With rev-vdW-DF2, we obtain for HfZrCoAs in P21/m an average DOS within approximately ±0.2 eV of the Fermi level of 0.754 states/eV per atom.
Calculations on cubic AuSb (110) in Fm3̄m, cubic (d_slab = 4.0 Å) with HSE06 hybrid DFT yield an average DOS within approximately ±0.2 eV of the Fermi level of 0.629 states/eV per atom.
Calculations on a film, in (112̄0) orientation, of MgIr₂Zn₆ (~7 Å slab cut parallel to the {10-10} planes of the hexagonal parent structure) with MS-PBEl (remark: doubtful) yield an average DOS within approximately ±0.2 eV of the Fermi level of 0.338 states/eV per atom.
Calculations on rhombohedral Co₂Cu₂Al (101̄1) in R3̄m, rhombohedral (d_slab = 4.4 Å) with HSE06 hybrid DFT yield an average DOS within approximately ±0.2 eV of the Fermi level of 0.246 states/eV per atom, a spin polarization near the Fermi level of 6.63 % and a maximum atom-resolved spin moment of 1.968 μ_B.
With HSE06 hybrid DFT, we obtain for trigonal Zr₂CuZn₆ (101̄0) in P3̄m1, trigonal (d_slab = 9.3 Å) an average DOS within approximately ±0.2 eV of the Fermi level of 0.463 states/eV per atom.
With HSE06 hybrid DFT, we obtain for rhombohedral V₂AlC (112̄0) in R3m, rhombohedral (d_slab = 4.3 Å) an average DOS within approximately ±0.2 eV of the Fermi level of 0.220 states/eV per atom.
Calculations on Nb2WMo in Fm-3m with GGA-PBEsol yield an average DOS within approximately ±0.2 eV of the Fermi level of 0.575 states/eV per atom and an average Fermi velocity of 8.209 10⁵ m/s.
Calculations on a sheet of ZrTiSe2Te2 in Pm (2 layers) with HISS yield an average DOS within approximately ±0.2 eV of the Fermi level of 0.085 states/eV per atom.
With HSE06 hybrid DFT, we obtain for rhombohedral Pd₅Ni in R32, rhombohedral an average DOS within approximately ±0.2 eV of the Fermi level of 0.698 states/eV per atom, a spin polarization near the Fermi level of -71.77 % and a maximum atom-resolved spin moment of 1.244 μ_B.
With GGA-PBEsol, we obtain for the (110) surface of Hf3Pd5 in P4/mmm (4.8 Å film) an average DOS within approximately ±0.2 eV of the Fermi level of 0.855 states/eV per atom.
Calculations on tetragonal Pt₂CuGa in I4/mmm, tetragonal with MS-PBEl yield an average DOS within approximately ±0.2 eV of the Fermi level of 0.255 states/eV per atom and an average Fermi velocity of 9.523 10⁵ m/s.
With GGA-PBEsol, we obtain for tetragonal Rh₄Cu (110) in I4/m, tetragonal (d_slab = 4.2 Å) an average DOS within approximately ±0.2 eV of the Fermi level of 2.246 states/eV per atom.
Calculations on tetragonal Zr₂Ge (100) in P4/nmm, tetragonal (d_slab = 9.8 Å) with r2SCAN meta-GGA yield an average DOS within approximately ±0.2 eV of the Fermi level of 1.072 states/eV per atom.
Calculations on hexagonal VGe₂ (112̄0) in P6₂22, hexagonal (d_slab = 4.0 Å) with BEEF-vdW yield an average DOS within approximately ±0.2 eV of the Fermi level of 0.725 states/eV per atom.
With MS1, we obtain for tetragonal VRh₈ in I4/mmm, tetragonal an average DOS within approximately ±0.2 eV of the Fermi level of 0.969 states/eV per atom.
Calculations on cubic ScPtAgZn (110) in F4̄3m, cubic (d_slab = 11.3 Å) with GGA-PBEsol yield an average DOS within approximately ±0.2 eV of the Fermi level of 0.468 states/eV per atom.